Calculations on adsorbed N₂H₄ on Ir(211) (cyclopentadienyl precoverage 1.6 nm⁻²) (slab cell with a surface area of 1.82 nm²) with rev-vdW-DF2 (remark: this method missed its lab check on clean surfaces; the clean surface's cell may differ in width) yield a change in E_ads with respect to the pristine surface (positive = less strongly bound) of 0.45 eV. Calculations on OH on EtCp-precovered Mo(110) (2.3 EtCp/nm²) (slab cell with a surface area of 1.75 nm²) with r2SCAN+rVV10//rev-vdW-DF2 (remark: the same calculation in rev-vdW-DF2 missed its lab check on clean surfaces; the clean surface's cell may differ in width) yield a change in E_ads with respect to the pristine surface (positive = less strongly bound) of 0.24 eV. Calculations on SiHI2 adsorbed on Si-terminated IrSi(011) (axes b < a < c) precovered with 5.1 F per nm² (1.57 nm² cell) with optB88-vdW//rev-vdW-DF2 (remark: the same calculation in rev-vdW-DF2 missed its lab check on clean surfaces; an adsorbed state may be short-lived) yield a change in E_ads with respect to the pristine surface (positive = less strongly bound) of 0.07 eV. With optB88-vdW//rev-vdW-DF2, we obtain for SiH4 adsorbed on Si-terminated MnP-type RhSi(011) (axes b < a < c) precovered with 4.4 CH2CHCH2 per nm² (slab cell with a surface area of 1.58 nm²) (remark: the same calculation in rev-vdW-DF2 missed its lab check on clean surfaces; it binds differently on the clean surface) a change in E_ads with respect to the pristine surface (positive = less strongly bound) of 0.05 eV. With RPBE//rev-vdW-DF2, we obtain for MeCp-precovered Rh(111) (1.9 ligands/nm²) with adsorbed CH₃ (slab cell with a surface area of 1.57 nm²) (remark: the same calculation in rev-vdW-DF2 missed its lab check on clean surfaces; the clean surface's cell may differ in width) a change in E_ads with respect to the pristine surface (positive = less strongly bound) of -0.03 eV. Calculations on SiH3CH3 adsorbed on Si-terminated NbSi2(10-12) precovered with 7.8 CH3O per nm² (1.53 nm² cell) with optB88-vdW//rev-vdW-DF2 (remark: the same calculation in rev-vdW-DF2 missed its lab check on clean surfaces; the surface itself rearranges; an adsorbed state may be short-lived; it binds differently on the clean surface) yield a change in E_ads with respect to the pristine surface (positive = less strongly bound) of 0.36 eV. With RPBE//rev-vdW-DF2, we obtain for CH2CH2OH adsorbed on Ru(0001) precovered with 1.9 (Cp) per nm² (1.59 nm² cell) (remark: the same calculation in rev-vdW-DF2 missed its lab check on clean surfaces; the clean surface's cell may differ in width) a change in E_ads with respect to the pristine surface (positive = less strongly bound) of 0.33 eV. Calculations on SiH3N(CH3)2 adsorbed on Si-terminated CoSi2(111) precovered with 2.7 Me-amd per nm² (1.49 nm² cell, Me-amd: N,N'-dimethylacetamidinate) with RPBE//rev-vdW-DF2 (remark: the same calculation in rev-vdW-DF2 missed its lab check on clean surfaces; an adsorbed state may be short-lived; the layer has a lower arrangement that the search missed; the clean surface's cell may differ in width; it binds differently on the clean surface) yield a change in E_ads with respect to the pristine surface (positive = less strongly bound) of 0.35 eV. Calculations on AlH(CH3) adsorbed on Al/Sc-terminated Al3Sc(111) precovered with 2.5 (MeCp) per nm² (slab cell with a surface area of 2.03 nm²) with r2SCAN+rVV10//rev-vdW-DF2 (remark: the same calculation in rev-vdW-DF2 missed its lab check on clean surfaces; the surface itself rearranges; an adsorbed state may be short-lived; may include a further rebuilding of the surface; the clean surface's cell may differ in width) yield a change in E_ads with respect to the pristine surface (positive = less strongly bound) of 0.21 eV. Calculations on AlCl3 adsorbed on Al-terminated Al3Ta(110) precovered with 8.6 CH3O per nm² (1.4 nm² cell) with optB88-vdW//rev-vdW-DF2 (remark: the same calculation in rev-vdW-DF2 missed its lab check on clean surfaces; the surface itself rearranges; the layer rearranges into a lower form than its reference; it may split as it lands; it binds differently on the clean surface) yield a change in E_ads with respect to the pristine surface (positive = less strongly bound) of 1.63 eV. With optB88-vdW//rev-vdW-DF2, we obtain for SiH2I2 adsorbed on Si-terminated C54-TiSi2(111) precovered with 10.3 Cl per nm² (1.36 nm² cell) (remark: the same calculation in rev-vdW-DF2 missed its lab check on clean surfaces; the surface itself rearranges; the layer rearranges into a lower form than its reference; a pose with a barely broken bond is lower; an adsorbed state may be short-lived; it may split as it lands; the layer has a lower arrangement that the search missed; may include a further rebuilding of the surface; it binds differently on the clean surface) a change in E_ads with respect to the pristine surface (positive = less strongly bound) of -0.10 eV. With RPBE//rev-vdW-DF2, we obtain for WOF₄ on Si-terminated tetragonal WSi₂(112) in the presence of preadsorbed iodine (5.6 × 10¹⁴ atoms/cm²) (slab cell with a surface area of 1.24 nm²) (remark: the same calculation in rev-vdW-DF2 missed its lab check on clean surfaces; the surface itself rearranges; the layer has a lower arrangement that the search missed; may include a further rebuilding of the surface; it binds differently on the clean surface) a change in E_ads with respect to the pristine surface (positive = less strongly bound) of 0.27 eV. With r2SCAN+rVV10//rev-vdW-DF2, we obtain for SiH₃CH₃(ads) on CoSi(100) (Co/Si-terminated, precovered with Cp at 1.9 × 10¹⁴ cm⁻²) (slab cell with a surface area of 1.56 nm²) (remark: the same calculation in rev-vdW-DF2 missed its lab check on clean surfaces; it may split as it lands; the slab's lower magnetic state isn't used; the clean surface's cell may differ in width) a change in E_ads with respect to the pristine surface (positive = less strongly bound) of 0.05 eV. With optB88-vdW//rev-vdW-DF2, we obtain for SiCl₄ adsorbed on Si-terminated PtSi(011) (axes b < a < c) with 10.1 Pt per nm² adsorbed beforehand (slab cell with a surface area of 1.58 nm²) (remark: the same calculation in rev-vdW-DF2 missed its lab check on clean surfaces; it binds differently on the clean surface) a change in E_ads with respect to the pristine surface (positive = less strongly bound) of -0.23 eV. Calculations on SiH₄/TaSi₂(101̄2) (Si termination, CH₃ precoverage 7.9 nm⁻²) (slab cell with a surface area of 1.53 nm²) with r2SCAN+rVV10//rev-vdW-DF2 (remark: the same calculation in rev-vdW-DF2 missed its lab check on clean surfaces; the surface itself rearranges; the layer rearranges into a higher form than its reference, and a lower one may exist; it may split as it lands; an adsorbed state may be short-lived; the layer has a lower arrangement that the search missed) yield a change in E_ads with respect to the pristine surface (positive = less strongly bound) of -0.17 eV. With rev-vdW-DF2, we obtain for CoCl2 adsorbed on Al/Co-terminated CoAl(110) precovered with 6.6 Cl per nm² (0.91 nm² cell) (remark: this method missed its lab check on clean surfaces; it may split as it lands) a change in E_ads with respect to the pristine surface (positive = less strongly bound) of 1.03 eV. Calculations on Ru/Si-terminated CsCl-type RuSi(110) precovered with 7.2 Cl per nm², with Si₃H₈ adsorbed (slab cell with a surface area of 0.97 nm²) with optB88-vdW//rev-vdW-DF2 (remark: the same calculation in rev-vdW-DF2 missed its lab check on clean surfaces; the surface itself rearranges; the layer rearranges into a higher form than its reference, and a lower one may exist; it may split as it lands; an adsorbate has partly split; the clean surface was searched harder than the layer) yield a change in E_ads with respect to the pristine surface (positive = less strongly bound) of 1.36 eV. With rev-vdW-DF2, we obtain for MoCl₅/Mo₃Si(110) (Si termination, CH₃ precoverage 5.9 nm⁻²) (slab cell with a surface area of 1.35 nm²) (remark: this method missed its lab check on clean surfaces; the layer rearranges into a higher form than its reference, and a lower one may exist; it may split as it lands) a change in E_ads with respect to the pristine surface (positive = less strongly bound) of 1.34 eV.